Within r2SCAN+rVV10, Au₂Pt [P3̄m1] is found to have an average volume per atom of 16.5 Å^3/atom. Within HSE06, H₄TeY₂ [R3̄m] is found to have a computed Eg^dir of 2.155 eV. Within r2SCAN+SOC, La₂O₆SnSr [R3̄] (-4.5% uniaxial deformation along [112̄0]) is found to have a computed bandgap of 4.43 eV. Within PBEsol, As₂BaLi₄ [R3̄m] is found to have a conduction-band effective mass of 0.39 mₑ. BeMg4S4Te [R3m] was studied in PBEsol, where its ΔHf equals -1.11 eV/atom. Within r2SCAN+D3(BJ), NaCl-type AgI is found to have a static k value of 15.3. In experiments on AgI (sphalerite, F-43m), the static permittivity is 10. Ti2B [R3m] was studied in SevenNet-l3i5 (machine-learned potential) (remark: without LO-TO splitting), where its highest-frequency Γ mode without LO–TO splitting equals 780 cm⁻¹. CaZr2SO8 [Cmmm] was studied in HISS, where its computed bandgap equals 4.11 eV.